Computed values

According to r2SCAN+rVV10, GaPSe4 [C2/c, no. 15] has an effective mass of electrons of 0.64 m0.

At the r2SCAN+rVV10 level, Ba3LaScS6 [R-3c] shows an effective mass of electrons of 1.40 m0.

According to DFT (r2SCAN), Ag2SeF6 [C2/m] has an effective mass of electrons of 1.30 m0.

According to r2SCAN+U, Ba4Mn2PtO10 [Cmce, no. 64] has an effective mass of electrons of 6.10 m0.